Computed values

polar o-phase HfO₂ (Pca21, No. 29) with anion-site fractions of 3.12% N and 3.12% H, unstressed, Hf₃₂O₆₀N₂H₂ simulation cell, polarization switching of 32 f.u. along the lowest unconstrained path identified / r2SCAN+rVV10 (remark: not checked against measurements) / switching barrier 60.2 meV per formula unit
Ba/W co-substituted Pca2₁ HfO₂ (Ba on 6.25% of cation sites, W on 6.25% of cation sites), stress-free cell, one SQS of composition Hf₂₈Ba₂W₂O₆₄, uniform +P to -P reversal, polar ↔ spacer layers / HSE06 on r2SCAN+rVV10 geometries (remark: not checked against measurements; may be too low, as this method's own top may lie elsewhere; another path to the same state is lower) / switching barrier 13.7 meV per formula unit
wurtzite AlN with Mg on 8.33% of the cation sites and Sn on 8.33% of the cation sites, stress-free, one quasi-random Al40Mg4Sn4N48 cell, uniform polarization reversal through the layered hexagonal structure / r2SCAN+rVV10 (remark: not checked against measurements) / switching barrier 216.4 meV per formula unit / energy of the reversed state relative to the start, with the dopants left in place 1.5 meV per formula unit / spontaneous polarization (half the charge switched along c) 129.9 μC/cm²
wurtzite GaN with Be on 4.17% of the cation sites and Zr on 4.17% of the cation sites, stress-free, one quasi-random Ga44Be2Zr2N48 cell, lowest unconstrained path found for polarization reversal in 48 formula units / HSE06 on r2SCAN+rVV10 geometries (remark: not checked against measurements) / switching barrier 103.8 meV per formula unit
C-substituted o-Hf₀.₅Zr₀.₅O₂ (Pca2₁, polar) with C on 1.56% of anion sites and compensating vacancies on 1.56% of O sites, zero pressure, single Hf₁₆Zr₁₆CO₆₂ SQS realization, lowest switching path found with all atoms free to move independently, 32 f.u. / DFT (r2SCAN) (remark: not checked against measurements) / switching barrier 30.9 meV per formula unit
polar orthorhombic (Pca21) ZrO2 with Ti on 12.5% of the cation sites, (111) film at -2% biaxial strain, one quasi-random Zr28Ti4O64 cell, uniform polarization reversal through the tetragonal structure / DFT (r2SCAN) (remark: not checked against measurements; the tetragonal structure is distorted) / switching barrier 20.0 meV per formula unit / energy of the reversed state relative to the start, with the dopants left in place -3.2 meV per formula unit / spontaneous polarization (half the charge switched along c) 53.1 μC/cm²
Mg/Ge co-substituted wurtzite GaN with cation-site fractions of 12.5% Mg and 12.5% Ge, zero pressure, single Ga₃₆Mg₆Ge₆N₄₈ SQS realization, lowest switching path found with all atoms free to move independently, 48 f.u. / DFT (LDA) (remark: not checked against measurements) / switching barrier 104.6 meV per formula unit
wurtzite AlN carrying Ti on the cation sublattice at 2.08% site occupancy and C on the anion sublattice at 2.08% site occupancy, zero stress, single Al₄₇TiCN₄₇ SQS, homogeneous polarization switching via the nonpolar h-BN-like phase / DFT (r2SCAN) (remark: not checked against measurements) / switching barrier 223.4 meV per formula unit / energy of the reversed state relative to the start, with the dopants left in place 8.1 meV per formula unit / spontaneous polarization (half the charge switched along c) 133.8 μC/cm²